Relaxed structures from a DFT study of CH3 adsorbed on Al/Ir-terminated IrAl(110) precovered with 3.9 Al per nm²

They can include metastable forms and reference structures, such as a clean host or a free molecule. Learned potentials proposed many of the starting structures, and made any amorphous part.

A slab (Al36CH3Ir32), relaxed in rev-vdW-DF2 with the first 32 atoms held:
72
Lattice="10.4141 0 0 -3.4714 9.8185 0 0 0 25" pbc="T T F"
Ir 0.868 1.227 6
Al 3.471 1.227 6
Ir 6.075 1.227 6
Al 8.678 1.227 6
Al 0 3.682 6
Ir 2.603 3.682 6
Al 5.207 3.682 6
Ir 7.81 3.682 6
Ir -0.868 6.136 6
Al 1.736 6.136 6
Ir 4.339 6.136 6
Al 6.943 6.136 6
Al -1.736 8.591 6
Ir 0.868 8.591 6
Al 3.471 8.591 6
Ir 6.075 8.591 6
Al 0 0 8.126
Ir 2.603 0 8.126
Al 5.207 0 8.126
Ir 7.81 0 8.126
Ir -0.868 2.455 8.126
Al 1.736 2.455 8.126
Ir 4.339 2.455 8.126
Al 6.943 2.455 8.126
Al -1.736 4.909 8.126
Ir 0.868 4.909 8.126
Al 3.471 4.909 8.126
Ir 6.075 4.909 8.126
Ir -2.603 7.364 8.126
Al 0 7.364 8.126
Ir 2.603 7.364 8.126
Al 5.207 7.364 8.126
Ir 0.882 1.235 10.227
Al 3.471 1.227 10.242
Ir 6.061 1.22 10.227
Ir 2.592 3.672 10.231
Ir 7.813 3.698 10.227
Ir -0.874 6.123 10.231
Al 6.943 6.136 10.242
Ir 4.345 6.15 10.231
Ir 0.879 8.601 10.231
Ir 6.072 8.575 10.227
Al 8.678 1.227 10.282
Al -0.007 3.673 10.252
Al 5.207 3.682 10.279
Al 1.736 6.137 10.274
Al -1.736 8.591 10.279
Al 3.478 8.601 10.253
Al 10.409 0.004 12.342
Al 6.948 2.451 12.342
Al 3.468 4.911 12.315
Al 0.003 7.362 12.316
Ir 2.624 0.017 12.373
Ir 7.815 0.006 12.369
Ir 4.318 2.438 12.372
Ir 9.542 2.449 12.368
Ir 0.854 4.89 12.37
Ir 6.084 4.934 12.373
Ir 7.802 7.339 12.372
Ir 2.617 7.383 12.37
Al 5.233 0.012 12.585
Al 1.71 2.443 12.584
Al 8.675 4.881 12.585
Al 5.21 7.392 12.584
Al 8.68 1.227 14.32
Al 5.17 3.707 14.259
Al 1.736 6.136 14.253
Al -1.702 8.567 14.259
C 8.677 1.248 16.28
H 8.318 0.296 16.699
H 9.686 1.445 16.674
H 8.019 2.051 16.65

A slab (Al36CH3Ir32), relaxed in rev-vdW-DF2 with the first 32 atoms held:
72
Lattice="10.4141 0 0 -3.4714 9.8185 0 0 0 25" pbc="T T F"
Ir 0.868 1.227 6
Al 3.471 1.227 6
Ir 6.075 1.227 6
Al 8.678 1.227 6
Al 0 3.682 6
Ir 2.603 3.682 6
Al 5.207 3.682 6
Ir 7.81 3.682 6
Ir -0.868 6.136 6
Al 1.736 6.136 6
Ir 4.339 6.136 6
Al 6.943 6.136 6
Al -1.736 8.591 6
Ir 0.868 8.591 6
Al 3.471 8.591 6
Ir 6.075 8.591 6
Al 0 0 8.126
Ir 2.603 0 8.126
Al 5.207 0 8.126
Ir 7.81 0 8.126
Ir -0.868 2.455 8.126
Al 1.736 2.455 8.126
Ir 4.339 2.455 8.126
Al 6.943 2.455 8.126
Al -1.736 4.909 8.126
Ir 0.868 4.909 8.126
Al 3.471 4.909 8.126
Ir 6.075 4.909 8.126
Ir -2.603 7.364 8.126
Al 0 7.364 8.126
Ir 2.603 7.364 8.126
Al 5.207 7.364 8.126
Ir 6.066 1.217 10.232
Ir 0.86 1.273 10.213
Ir 2.596 3.672 10.231
Ir -0.863 6.123 10.231
Ir 4.353 6.143 10.236
Ir 0.882 8.595 10.235
Al 3.471 8.596 10.249
Ir 6.058 8.568 10.198
Al 3.47 1.215 10.257
Al 8.663 1.233 10.29
Al -0.013 3.672 10.286
Al 5.215 3.674 10.278
Ir 7.83 3.678 10.252
Al 1.736 6.14 10.276
Al 6.953 6.138 10.252
Al -1.717 8.588 10.276
Al 0.01 0.01 12.15
Al 3.487 4.907 12.308
Ir 2.611 0.003 12.384
Ir 4.34 2.43 12.371
Al 6.965 2.404 12.377
Ir 0.87 4.902 12.373
Ir 6.109 4.905 12.369
Al -0.027 7.39 12.401
Ir 2.618 7.38 12.369
Ir 7.801 7.377 12.366
Ir 4.339 9.801 12.383
Ir -0.834 2.434 12.544
Al -1.722 4.95 12.478
Al 1.763 2.444 12.553
Al 5.226 7.36 12.579
Al 1.738 9.813 12.585
Al 5.162 3.713 14.259
Al 1.802 6.106 14.26
Al -2.246 8.941 14.284
Al 9.159 0.509 14.369
C 9.297 2.866 14.684
H 8.6 3.707 14.846
H -0.155 3.121 15.148
H 8.833 2.116 15.411
